First-principles data

## LaLu3O6 (space group Pmn21)
r2SCANh results
theoretical minimum direct energy gap: 3.804 eV

## BiSc3S2Te4 (space group R3m)
HISS results
theoretical minimum direct energy gap: 1.996 eV

## monoclinic In₂Al₂N₃As (space group C2)
HSE03 results
theoretical minimum direct energy gap: 0.728 eV

## rhombohedral ordered IrBiTe₀.₂₅Se₀.₇₅ (space group R3)
DFT (PBEsol) results
theoretical minimum direct energy gap: 0.867 eV

## Cs3TaO2S2 (space group Imm2), on the lattice of Cs3VO2S2
PBE0-1/3 results
theoretical minimum direct energy gap: 5.546 eV

## trigonal LaAgCdSb₂ (space group P3m1), pressure: 3 GPa
HSE06 hybrid DFT results
theoretical minimum direct energy gap: 1.099 eV

## monoclinic Ba₄RhAsBrCl (space group P2/m), +1% [010] uniaxial strain
PBEsol0 results
theoretical minimum direct energy gap: 2.071 eV

## monoclinic Hf₂GePtS₈ (space group C2/m), lattice fixed to that of Hf₂SnPtS₈
HSE06 hybrid DFT results
theoretical minimum direct energy gap: 1.208 eV